DFT results

DFT (PBE) predicts that ZrAgGe (I4/mmm, tetragonal) (remark: doubtful: it includes the strain energy of another functional's geometry) has an E_form of -0.47 eV per atom.
DFT (PBE) gives Cu2Zn3O5 (R3m) an E_form of -1.02 eV per atom.
vdW-DF-C09 predicts that NiRu3Si8 (Pm-3m, cubic) has an E_form of -0.29 eV per atom.
DFT (PBEsol) gives an isolated sheet of SnZn3S2Se2 an E_form of -0.40 eV per atom.
DFT (r2SCAN) predicts that Hf5MoC4 (P-3m1, trigonal) (remark: doubtful: it includes the strain energy of another functional's geometry) has an E_form of -0.66 eV per atom.
DFT (r2SCAN) predicts that Ti2Ta3C5 (C2/m, monoclinic) has an E_form of -0.92 eV per atom.
PET-OMat-S (machine-learned potential) predicts that AgY3S3TeSe (P-6, hexagonal) has an E_form of -1.23 eV per atom.
TPSS gives Ni5Si3 (Cmmm, orthorhombic) an E_form of -0.54 eV per atom.
DFT-LDA predicts that V6AlAs (Pm-3, cubic) (remark: doubtful: it includes the strain energy of another functional's geometry) has an E_form of -0.30 eV per atom.
PET-OMAD-S (machine-learned potential) gives Sc2Nb2AuCu (Cm, monoclinic) an E_form of -0.14 eV per atom.
rev-vdW-DF2 predicts that In2PBr (P-6m2) has an E_form of -0.22 eV per atom.
DFT (PBE) gives Rh5Co2Zn5C3 (Pmma, orthorhombic) an E_form of 0.02 eV per atom.
DFT (r2SCAN) predicts that Ta4VC5 (C2/m, monoclinic) has an E_form of -0.69 eV per atom.
DFT (PBEsol) gives Li4YNbN4 (P2/m, monoclinic) an E_form of -1.06 eV per atom.
DFT (PBE) gives Sr2AlTaO6 (P4/mmm, tetragonal) an E_form of -3.03 eV per atom.
DFT (PBE) gives CoPt2NiSi4 (Pm, monoclinic) an E_form of -0.61 eV per atom.
PET-OMat-S (machine-learned potential) gives FePd3Co3Al (P-4m2, tetragonal) an E_form of -0.15 eV per atom.
PET-OMAD-S (machine-learned potential) gives SnHgSeTe (P4/mmm, tetragonal) an E_form of -0.20 eV per atom.
DFT-LDA predicts that TaRuAgCo (Pmmm, orthorhombic) has an E_form of 0.03 eV per atom.
DFT (r2SCAN) predicts that BN (P63/mmc, hexagonal) (NiAs-type input structure) (remark: doubtful: it includes the strain energy of another functional's geometry) has an E_form of 0.57 eV per atom. In the lab, BN (phase not stated) shows a formation enthalpy of -60.7 kcal/mol (powder, 298 K, combustion calorimetry).
optB88-vdW predicts that B2NSb (Cmm2, orthorhombic) has an E_form of 0.61 eV per atom.
PET-OMAD-S (machine-learned potential) gives Zn5SSe3Te (Imm2, orthorhombic) an E_form of -0.63 eV per atom.
MACE-MPA-0 (machine-learned potential) predicts that AuBiO2 (P3m1, trigonal) (remark: doubtful: it relaxed to a cell whose proportions differ from the given one's by over 8%) has an E_form of -0.49 eV per atom.
DFT (PBEsol) gives CsRbTiBr3I3 (C2, monoclinic) an E_form of -1.48 eV per atom.
DFT (PBE) predicts that Ni2Pd2GeSi3 (Pm, monoclinic) has an E_form of -0.44 eV per atom.
DFT (r2SCAN) predicts that KYF4 (R-3m, rhombohedral) (remark: doubtful: it includes the strain energy of another functional's geometry) has an E_form of -4.00 eV per atom.
PW91 predicts that Sc4Os2InAl (Pmmm) has an E_form of -0.53 eV per atom.
DFT (PBE) predicts that YScInN3 (I4mm) has an E_form of -1.06 eV per atom.
DFT (PBEsol) gives HfMoN2 (P-3m1) an E_form of -1.11 eV per atom.
PBE+U gives Cr3Fe9O16 (Pmm2, orthorhombic) an E_form of -1.69 eV per atom.
DFT (PBE) gives NbSi4C3Ge2 (P3m1, trigonal) an E_form of 0.10 eV per atom.
SCAN predicts that AuB3Sb3 (Pm, monoclinic) (remark: doubtful: it includes the strain energy of another functional's geometry) has an E_form of 0.60 eV per atom.